Calculated properties

LDA predicts that SiGe [P-3m1, no. 164] has a computed energy gap between occupied and unoccupied states of 0.126 eV.
mBJ gives the neutral N vacancy (next to 3 Ga and 1 In) in InGa2Al2N5 [Cm, no. 8] (supercell of 30 atoms) a computed energy gap between occupied and unoccupied states of 0.000 eV.